Calculated properties

We ran optB88-vdW//rev-vdW-DF2 on Mo(C6H6)2 adsorbed on Mo/N-terminated β-Mo2N(001) (remark: the same calculation in rev-vdW-DF2 missed its lab check) and found that its adsorption energy (negative values indicate binding) is -1.64 eV and its reaction energy of formation from solid molybdenum, gaseous CH4 and gaseous H2 is 12.51 eV.

We ran r²SCAN+rVV10 on erbium-doped Hf0.5Zr0.5O2 in the polar Pca2_1 phase, Er on 6.25% of cation sites with compensating V_O on 1.56% of O sites (zero external stress, random alloy modelled by one Hf15Zr15Er2O63 SQS) (remark: not checked against measurements) and found that its cell parameter a is 5.261 Å, its lattice constant b is 5.054 Å and its lattice constant c is 5.089 Å.

We ran DFT-r2SCAN on Si (space group No. 227) (under [110] uniaxial compressive stress) and found that its dilatation ΔV/V_0 at an applied compressive strain of 0.8% is -0.5 %, its dilatation ΔV/V_0 at an applied compressive strain of 2% is -1.2 %, its dilatation ΔV/V_0 at an applied compressive strain of 4% is -2.5 %, its dilatation ΔV/V_0 at an applied compressive strain of 6% is -3.8 %, its dilatation ΔV/V_0 at an applied compressive strain of 8% is -5.1 % and its dilatation ΔV/V_0 at an applied compressive strain of 10% is -6.4 %.

We ran r²SCAN+rVV10//rev-vdW-DF2 on the reaction SiO* → O* + Si* on Mo/Si-terminated tetragonal MoSi2(110) (remark: the same calculation in rev-vdW-DF2 missed its lab check) and found that its E_TS − E_IS, with the adsorbed reactant as initial state is 0.28 eV and its apparent activation barrier, referenced to the gas-phase reactant is -2.40 eV.

We ran RPBE ΔSCF on r²SCAN+rVV10 geometries on a surface Co atom (bonded to 7 Si, and to Cl of the adsorbate; 0.5 Å below the adsorbate-free surface's top heavy atom) beside reacted BCl3 (split into BCl2 (on Co and Si) and Cl (on Co and Si)) on clean Si-Co-Si trilayer-terminated CoSi2(111) (0.91 nm⁻² coverage) (remark: its lab check passed, but had no case like this; other products may be lower) and found that its XPS chemical shift of Co 2p3/2 from the substrate component is -0.32 eV.

We ran HSE06-D3(BJ)//r²SCAN+rVV10 on the etch step (*O)2SiF2 + H2S(g) → (*O)SiF2(SH) + *OH (H2S breaking the Si-O back bond) on α-quartz SiO2(0001) with 9.7 geminal silanols per nm² (1.44 nm² cell) and found that its theoretical initial thin-slab band gap including surface states is 7.41 eV, its slab HOMO energy vs. vacuum before the reaction step is -9.11 eV, its slab LUMO energy vs. vacuum before the reaction step is -1.70 eV, its theoretical HOMO–LUMO gap of the thin slab at the transition state, including surface states is 7.19 eV and its theoretical gap between the highest occupied and lowest unoccupied levels of the thin slab with adsorbed products, including surface states is 6.59 eV.

We ran DFT-r2SCAN on zinc blende AlN with Sc on 33.3% of the cation sites (stress-free, one quasi-random Al32Sc16N48 cell) and found that its cell parameter a is 4.537 Å.

When the reaction H2O2 + In(OH)2(OIn(OH)2(H2O))(H2O) → In(OH)2(OOH)(H2O) + In(OH)3(H2O) in water (non-ionized species at 1 mol·L⁻¹ in pure water, solvent not modeled explicitly) is calculated with LC-ωPBE-D3(BJ)/SMD//B3LYP-D4 (remark: checked against only a few measurements), the free-energy change ΔG from reactants to products at 25 °C is 47.7 kJ/mol.

We ran PBE0-D3(BJ) on gaseous MoMe6 and found that its electric dipole moment is 1.35 D, its E(HOMO) is -6.95 eV, its theoretical HOMO/LUMO gap, ΔE_H-L is 4.88 eV, its ZPE correction to the electronic energy is 570.8 kJ/mol, its standard-state entropy at 298 K is 447 J/(mol K) and its harmonic wavenumber of the strongest infrared band is 3176 cm-1.

We ran scalar-relativistic PBE0 on an isolated neutral Ca–Ir atom pair (lowest electronic state obtained, classical binary collision, repulsive part of the potential only, energy in the centre-of-mass frame) (remark: not checked against measurements) and found that its transport cross section at 100 eV is 4.09 Å², its transport cross section at 300 eV is 2.65 Å², its transport cross section at 1000 eV is 1.50 Å² and its transport cross section at 3000 eV is 0.791 Å².

We ran ωB97M-V//ωB97X-D3(BJ) on the gas-phase reaction e + CdH → Cd⁺ + H + 2e (remark: not checked against measurements) and found that its minimum energy thermochemically required for the reaction at 0 K is 9.62 eV.

When Al_Ru at the (112) APB in intermetallic RuAl (space group No. 221) (1/2[11-1] translation, with the structure then moved off ideal parallel to the fault plane) is calculated with DFT-r2SCAN (remark: not checked against measurements), the segregation energy at the site closest to the fault plane (negative = bound) is -0.708 eV.

When an O atom (bonded to H and C; donating an H bond to O) of intact adsorbed CF3COOH on pristine (0001) facet of α-phase Al2O3 (0.73 nm⁻² coverage) is calculated with HSE06 ΔSCF on r²SCAN+rVV10 geometries (remark: its lab check passed, but had no case like this; at best metastable, as a reacted form is lower; a bond of the surface opens), the oxygen 1s ionisation energy referred to the adsorbate-free surface's vacuum level after calibration against a single measured line is 537.30 eV and the XPS chemical shift of O 1s from the substrate component is 2.07 eV.

When a substitutional rhenium dopant in diamond-cubic Ge (N↑ − N↓ equivalent to 1 μB at q = 0 and 0 μB at q = -1) is calculated with HISS (remark: such values missed their lab check), the E_em for electron capture at q = 0 (vertical, if radiative) is 0.68 eV, the E_opt (vertical), electron photoionization to the conduction band from charge -1 is 0.79 eV, the vertical emission energy for radiative hole capture at charge state -1 is 0.27 eV and the Franck-Condon photoionization energy for hole release from charge 0 is 0.38 eV.

When an O atom (neighbours Ga at 1.82 Å (which has 4 O), Zn at 1.95 Å (4 O), In at 2.08 Å (5 O)) in low-density a-InGaZnO4 (ρ = 4.75 g/cm³) (quenched sample no. 4, free of defects, convolved with a 1 eV broadening function, energies calibrated on the observed peak of ZnO) is calculated with r²SCAN with a full core hole (remark: not checked against measurements; a learned potential made the glass), the O K-edge XAS peak cross-section (1st of 3 peaks) is 1.04 Mb, the oxygen K-edge photoabsorption cross section at peak 2 of 3 is 0.73 Mb and the photoabsorption cross-section σ at the 3rd of 3 O K-edge peaks is 0.55 Mb.

We ran DFT-r2SCAN on a Ga atom (bonded to 5 O; 3.61 Å from the defect) at an O vacancy (charge 0; the missing O was bonded to 1 In, 1 Ga and 1 Zn; nearest metals Ga at 1.6 Å, Zn at 1.6 Å, In at 2.0 Å, In at 3.5 Å and Ga at 3.6 Å) in amorphous mixed oxide of indium, gallium and zinc in the atomic proportions 2:1:2 (remark: such values missed their lab check; a learned potential made the glass) and found that its ⁷¹Ga quadrupole coupling C_Q (eQV_zz/h) is 12.9 MHz and its asymmetry parameter of the nuclear quadrupole interaction is 0.72.

We ran ωB97M-V/C-PCM//B3LYP-D4 on Si-H bond cleavage in Si(SiH3)3-H (Si cluster model) by aqueous HCl (adduct-free direct pathway, 1 M etchant as a preformed complex, 3 added explicit waters) (remark: this method missed its lab check) and found that its largest free energy barrier at 25 °C measured from the reactants or any preceding minimum is 106.7 kJ/mol and its log₁₀(k_TST/s⁻¹) per bond (25 °C, [preassociated etchant] = 1 M) is -5.9.

When the initial uptake of Mo(CO)6 after the inhibitor butylamine (100 Pa; a layer with a one-molecule gap in each cell wherever it stays) on bare Mo(110) versus amorphous SiO2 with 4.1 OH per nm² (precursor at 10 Pa) is calculated with transition-state theory on rev-vdW-DF2//r²SCAN+rVV10 (no better than guessing on published processes) (remark: this method missed its lab check on sticking probabilities; first steps on ideal surfaces, not a film's selectivity; one patch of a glass that a learned potential made; the slab has a lower form; this approach missed its lab check on selectivity), the log10 of the relative uptake rate on Mo(110) versus SiO2 at 150 °C is -12.1.

We ran HSE06-D3(BJ)//r²SCAN+rVV10 on the reaction O-H* + TiCl4 → O-TiCl3* + HCl at a full inhibitor layer of bis(dimethylamino)dimethylsilane (bound by SiMe2(NMe2)2 + H* → SiC4H12N* + C2H7N; 2.0 per nm²), less one molecule per cell, on a-TiO2 (4.1 OH/nm²) (in-plane cell area 1.46 nm²) (remark: not checked against measurements; one patch of a glass that a learned potential made) and found that its E_TS relative to the separated reactants is -0.75 eV, its reaction barrier from the adsorbed state is 0.50 eV, its transition-state destabilization by the inhibitor (positive if raised), inhibited minus uninhibited surface at their respective best sites is 0.55 eV, its reaction energy from the separated reactants to the adsorbed products is -1.28 eV and its reaction energy including product desorption, relative to the separated reactants is -0.77 eV.

We ran DFT-r2SCAN on In interstitial in hydrogenated amorphous silicon nitride (a-SiN:H, 20 at.% H) (charge state 0, averaged over the lowest-energy site in each cell) (remark: this method missed its lab check; the glass is a bond-switching model; the guest binds to a flaw of the glass in some cells) and found that its shortest interatomic distance from In is 2.60 Å.

We ran r²SCAN-D4//ωB97X-D3(BJ) on dissociative electron attachment to gas-phase HfF2Cl yielding Cl⁻ and HfF2 (remark: not checked against measurements; the spin-orbit correction may lower a closed shell slightly too much) and found that its minimum energy thermochemically required for the reaction at 0 K is 1.80 eV.

We ran optB88-vdW//r²SCAN+rVV10 on the reaction Ru(PhEt)(Et-chd) → C16H21Ru* + H* (by C-H scission; Ru(PhEt)(Et-chd) = (1-ethyl-1,4-cyclohexadiene)(ethylbenzene)ruthenium) on bare Mo(110) slab (in-plane cell area 1.12 nm²) (remark: r2SCAN+rVV10 missed its lab check on barriers; crowded by its periodic images; the adsorbed molecule has a nearly broken bond) and found that its reaction barrier from the adsorbed state is 0.32 eV.

We ran DFT-HSE06 on missing O atom near the interface of amorphous Al2O3 with amorphous InGaZn4O7 (a-InGaZn4O7 side, 3.8 Å from interface 2, local coordination 1 Ga + 1 In + 1 Zn) (remark: one site in one model; a metastable level; this method missed its lab check; includes rebonding) and found that its vertical defect level above the valence band edge of amorphous InGaZn4O7, charge state +1 to 0 is 2.63 eV, its E_relax after vertical transition (+1 → 0) is 1.23 eV, its vertical defect level above the valence band edge of amorphous InGaZn4O7, charge state 0 to +1 is 0.16 eV, its E_relax after vertical transition (0 → +1) is 1.24 eV and its total mass-weighted displacement, +1/0 is 15.1 amu^½ Å.

We ran ωB97M-V//ωB97X-D3(BJ) on the homogeneous gas-phase protolytic reaction between MoF6 and N2H4 producing Mo(NH2NH)F5 and HF (remark: this method missed its lab check on transition metals' reaction enthalpies) and found that its Δ_rH(298 K) is -34.9 kJ/mol, its Gibbs free energy of reaction at 100 °C and 1 bar is -29.3 kJ/mol, its Gibbs free energy of reaction at 200 °C and 1 bar is -28.0 kJ/mol, its Gibbs free energy of reaction at 300 °C and 1 bar is -27.0 kJ/mol and its Gibbs free energy of reaction at 400 °C and 1 bar is -26.2 kJ/mol.

When a layer of atomic O on the Al-terminated Al3Ti(110) surface (10.0 × 10¹⁴ O atoms/cm²) is calculated with BEEF-vdW on rescaled rev-vdW-DF2 geometries (remark: the same calculation in rev-vdW-DF2 missed its lab check on pure metals; the layer reconstructs the surface, and other reconstructions may be lower; metastable, as a structure with one of the layer's atoms under the surface lies lower), the mean adsorption energy per O atom (O taken from gaseous H2O minus H2, negative if exothermic) is -1.79 eV.

When missing O atom near the interface of amorphous ZrO2 with amorphous Al2O3 (at a depth of 5.6 Å in amorphous ZrO2 from interface 2, 3-fold coordinated by Zr) is calculated with TASK (remark: one site in one model; shallow levels aren't counted; a nearby site is lower; a lower state of another sort isn't counted; the defect moves or rebonds away from this site; includes a wider rearrangement of the stack; a lower structure may be missing), the q(E_F = E_VBM), a-ZrO2 is 2 e and the q(E_F = E_CBM), a-ZrO2 is 0.00 e.

When the reaction RuCp2(g) + CH3CH2OH(g) → Ru(s) + 2 CpH(g) + CH3CHO(g) is calculated with ωB97M(2) with measured sublimation enthalpies (remark: the same calculation in ωB97M-V missed its lab check), the change in enthalpy on reaction, ΔH, at 298 K is 1.61 eV.

When the reaction cyclo[CCH(O)CH2CH2CCHCH2CH]* + O* → cyclo[CCH(O)CH2CH2CCHCHCH]* + OH* on Rh(111) is calculated with harmonic transition-state theory on RPBE//rev-vdW-DF2, the 200 °C forward rate constant per site at unit coverages, log10(k/s⁻¹) is -0.9, the 300 °C forward rate constant per site at unit coverages, log10(k/s⁻¹) is 1.6, the 400 °C forward rate constant per site at unit coverages, log10(k/s⁻¹) is 3.4 and the base-10 logarithm of the per-site reverse rate constant in s⁻¹ at 300 °C and unit coverages is -1.4.

When the reaction O-H* + MoO2Br2 → O-MoOBr2(OH)* on amorphous HfO2 with 6.7 OH per nm² (1.19 nm² cell) is calculated with r²SCAN+rVV10 (remark: not checked against measurements; one patch of a glass that a learned potential made), the reaction energy from the separated reactants to the adsorbed products is -1.64 eV.

When the gas-phase silylation Ru(acac)2(CO)2 + Si2H6 → Ru(SiH3)(acac)(CO)2 + SiH3OC(CH3)(CHC(CH3)(O)) (acac: acetylacetonate) is calculated with PW6B95-D3(BJ)//ωB97X-D3(BJ) (remark: not checked against measurements), the Δ_rH(298 K) is -36.6 kJ/mol.

We ran PBEsol on rescaled r²SCAN geometries on a freestanding [100]-oriented nanowire, 0.61 nm in diameter, of NiSi2 (nickel silicide) (space group No. 225) (periodic Ni4Si8 cell of 12 atoms, current parallel to the wire, at 300 K) (remark: not checked against measurements; partly reconstructed from the ideal cut; run without spin, though it may be magnetic) and found that its ballistic conductance G with a rigid -0.2 eV shift of the Fermi level is 2.85 G₀, its ballistic conductance G with a rigid -0.1 eV shift of the Fermi level is 2.44 G₀, its ballistic conductance G with a rigid +0.1 eV shift of the Fermi level is 2.98 G₀ and its ballistic conductance G with a rigid +0.2 eV shift of the Fermi level is 2.99 G₀.

We ran DFT-r2SCAN on the Σ13 (320) twin boundary in B20 CoSi and found that its d_min(Co-Co) is 2.57 Å, its shortest Co–Si interatomic distance is 2.15 Å and its d_min(Si-Si) is 2.38 Å.